Q: What does DFT-HSE06 give for a neutral O interstitial in NbWCo4 (space group P-3m1) (36-atom cell, from the pure elements) (remark: doubtful: it includes the strain energy of another functional's geometry)?
A: The formation energy is -1.85 eV.

Q: What does HSEsol give for a two-dimensional crystal of Bi4Sb2Se4Te5 (space group Cm) (2L)?
A: The calculated E_g is 0.83 eV.

Task: estimate the DFT-PBEsol result for CoAuSn4 (space group R-3m).
Answer: lowest zone-center optical phonon frequency (negative if imaginary) 58.34 1/cm

Q: What does DD-r2SCANH give for SrSnGeO5 (space group C2/c)?
A: The calculated largest energy gap near the Fermi level is 5.813 eV and the calculated energy gap between occupied and unoccupied states is 5.813 eV.

Task: estimate the DFT-PBEsol result for the HfCo2P2 (10-11) surface (space group P-3m1) (13.9 Å slab).
Answer: surface energy 1.72 J/m2

Task: estimate the DFT-HSE06 result for a neutral vanadium vacancy (site 3 of 6) in V6SiC3 (space group P21/m) (calculated in a cell of 40 atoms).
Answer: near-Fermi-level density of states (DOS, window half-width ≈ 0.4 eV) 0.420 states/eV per atom

Task: estimate the OFR2 result for MoSiC2 (space group P1).
Answer: near-Fermi-level density of states (DOS, window half-width ≈ 0.4 eV) 0.375 states/eV per atom

Task: estimate the DFT-PBEsol result for gallium-site aluminum (5-fold site) in CaPt4Ga6 (space group P-6m2) (1 out of 18).
Answer: energy of substitution -0.56 eV

Task: estimate the DFT-r2SCAN result for As substituting for Te in MgHgTe2 (space group C2/c) (1 in 16) (remark: doubtful: the cells may differ in a second way, such as a distortion that only some of them made, so their differences needn't come from the stated change).
Answer: average nearest-neighbor distance at the 3-coordinate dopant site 2.574 Å and ΔV/V (per-atom volumes) 2.209 %

Task: estimate the DFT-PBEsol result for NbVMo2 (space group Fm-3m).
Answer: volume per atom 15.2 Å³/atom

Q: What does DFT-HSE06 give for Sc2GeTe (space group R3m)?
A: The near-Fermi-level density of states (DOS, window half-width ≈ 0.4 eV) is 0.164 states/eV per atom.

Experiment gives Ga0.6Al0.4As (alloy, F-43m) a band gap of 1.92 eV (film, 296 K, band-edge photoluminescence peak energy, composition by AES).
Q: What does GW (G₀W₀@PBE) give for ordered Ga0.6Al0.4As (space group Cm)?
A: The calculated largest energy gap near the Fermi level is 1.649 eV and the calculated energy gap between occupied and unoccupied states is 1.649 eV.

Q: What does PET-OMAD-S (machine-learned potential) give for aluminum-site gold (site 1 of 3) in MnAl6 (space group Cmcm) (1 out of 24)?
A: The energy of substitution is -0.46 eV.

Q: What does DFT-r2SCAN give for a (110) film of NbPt4Pd2 (about 11 Å thick (on the ordered crystal's own axes), with Zn for the outermost Pd)?
A: The near-Fermi-level density of states (DOS, window half-width ≈ 0.2 eV) is 0.587 states/eV per atom.

Task: estimate the DFT-PBEsol result for the La6P5S (010) surface (space group C2/m) (12.6 Å slab).
Answer: surface energy 1.42 J/m2

Task: estimate the DFT-PBEsol result for Ta2Ir5RuSi4 (space group I4/mmm).
Answer: isotropic aggregate V_S 2.920 km s⁻¹ and θ_D from elastic constants 406.2 K

Task: estimate the DFT-PBEsol result for titanium-site manganese (site 1 of 4) in HfTi4NbN6 (space group P3m1) (1 out of 16).
Answer: unit-cell parameter a 3.033 Å, c-axis length 14.88 Å, average nearest-neighbor distance at the 6-coordinate dopant site 2.161 Å and ΔV/V (per-atom volumes) 0.204 %

Q: What does r2SCAN+SOC give for Hf substituting for Sc in Sc2PBi (space group R-3m) (1 in 14)?
A: The energy of substitution is 0.86 eV.

Task: estimate the DFT-HSE06 result for a neutral tellurium vacancy in AuCu2GaTe4 (space group I-42m) (calculated in a cell of 32 atoms).
Answer: near-Fermi-level density of states (DOS, window half-width ≈ 0.4 eV) 0.423 states/eV per atom

Task: estimate the BEEF-vdW result for the Y4SeS2 (10-11) surface (space group R-3m) (16.6 Å slab).
Answer: work function φ 3.69 eV

Task: estimate the DFT-r2SCAN result for the neutral copper self-interstitial in CuInTe2 (space group R3m) (calculated in a cell of 28 atoms).
Answer: maximum host-atom displacement 0.171 Å

Q: What does DFT-r2SCAN give for Hf2ZrIrN (space group Cmcm)?
A: The unit-cell parameter a is 3.263 Å, the length of lattice vector b is 11.48 Å and the c-axis length is 8.828 Å.

Q: What does DFT-r2SCAN give for the Ca2Al3 (100) surface (space group Fdd2) (10.1 Å slab)?
A: The near-Fermi-level density of states (DOS, window half-width ≈ 0.2 eV) is 0.652 states/eV per atom.

Q: What does DFT-PBEsol give for the Na2TlNbO4 (100) surface (space group I-42m) (11.8 Å slab)?
A: The electron affinity (EA) is 3.40 eV.

Task: estimate the DFT-HSE06 result for neutral antisite tin on the gold sublattice in AuSn3 (space group C2) (in the tin-rich limit, using a cell of 32 atoms) (remark: doubtful: it includes the strain energy of another functional's geometry).
Answer: formation energy 1.03 eV

Q: What does DFT-PBEsol give for the (010) surface of BaO6Br2 (space group C2/c) (8.1 Å film)?
A: The electron affinity (EA) is 2.84 eV.

Task: estimate the MACE-MPA-0 (machine-learned potential) result for the Zr2MnRh (110) surface (space group P4/mmm) (9.0 Å slab).
Answer: surface energy 1.69 J/m2

Q: What does DFT-PBEsol give for a neutral oxygen vacancy (site 8 of 8) in ordered Mg0.25Cd0.125Zn0.625O (space group R3m) (supercell size: 48 atoms, reference: pure elements)?
A: The formation energy is 1.81 eV.

Task: estimate the DFT-r2SCAN result for titanium-site zirconium (site 1 of 2) in HfTi2VN4 (space group P4mm) (1 out of 8).
Answer: unit-cell parameter a 3.058 Å, c-axis length 8.648 Å, average nearest-neighbor distance at the 6-coordinate dopant site 2.207 Å and ΔV/V (per-atom volumes) 1.631 %

Task: estimate the r2SCAN+rVV10 result for bismuth-site niobium in GeBi2Te4 (space group R-3m) (1 out of 8).
Answer: net spin magnetisation per cell 2 μB and maximum site-projected spin moment 1.400 μB

Task: estimate the DFT-r2SCAN result for ordered PbS0.25Se0.75 (space group P4/mmm).
Answer: unit-cell parameter a 4.336 Å and c-axis length 12.26 Å

Task: estimate the DFT-PBEsol result for Fe4Pt4Ni (space group I4/mmm).
Answer: formation energy -0.11 eV/atom